compound	symmetry	case	method	remark	result
tetragonal yttrium niobate	I41/a, No. 88	indium incorporated on the yttrium sublattice, sublattice concentration 1/8	r²SCAN+rVV10+SOC	-	substitution energy 6.2 eV
Pt7V	I4/mmm, No. 139	(100) facet, 5.8 Å thick	HSE06	-	net moment 0.0 μB/atom
Mn8Si	I4/mmm	-	PBEsol	-	bulk modulus 289 GPa
RuCrTa2	Fm-3m, No. 225	neutral ruthenium antisite on the tantalum site, 32 atoms per supercell, pure elements as reference	LAK	doubtful: it includes the strain energy of another functional's geometry	defect formation energy 1.6 eV
SnLaMg	P63/mmc, No. 194	neutral vacant lanthanum site (site 1 of 2), cell size N_atoms = 36	PBEsol	-	density of states within about 0.4 eV of the Fermi level 0.598 states/eV per atom
WTa2	P-3m1, No. 164	(0001) facet, 8.5 Å thick	r2SCAN	-	density of states within about 0.2 eV of the Fermi level 0.946 states/eV per atom
PdMg2O4	Imma, No. 74	calcium incorporated on the magnesium sublattice (6-fold site), sublattice concentration 1/16	TASK	-	theoretical widest gap near the Fermi level 1.053 eV; theoretical gap between filled and empty levels 1.053 eV
In2SrI4	C2/m, No. 12	(100) facet, 12.2 Å thick	r²SCAN+SOC	-	electron affinity 3.1 eV
Ti4Zr	I4/m, No. 87	-	PET-MAD-S 1.6 (machine-learned potential)	-	volume 19 Å³/atom
hexagonal gadolinium trihydride	P-3c1, No. 165	neutral vacant hydrogen site (5-fold site), cell size N_atoms = 24	HSE06	-	density of states within about 0.4 eV of the Fermi level 0.040 states/eV per atom; net spin moment of the cell 42.99 μB; largest spin moment on one atom 6.952 μB
Sr2CaAg3	P-3m1	(10-10) surface, 9.3 Å film	r2SCAN	-	work function 2.7 eV
In4La3Ge	I4/mcm, No. 140	neutral vacant indium site, cell size N_atoms = 32	r²SCAN+SOC	-	density of states within about 0.4 eV of the Fermi level 0.626 states/eV per atom
SnRuMn2	F-43m, No. 216	(110) facet, 8.6 Å thick	r2SCAN	-	net moment 2.0 μB/atom
In3Ga3N5As	Cm	S substituting for N (site 4 of 5), 1 in 15	MACE-MPA-0 (machine-learned potential)	-	substitution energy -1.0 eV
Hf6PtAl2	P-62m	Ge substituting for Al, 1 in 6	r2SCAN	-	substitution energy -0.7 eV
PtSn2S6	C2/m, No. 12	free-standing 2D crystal, 1 monolayer	optB88-vdW	doubtful: it includes the strain energy of another functional's geometry	energy of formation -0.5 eV/atom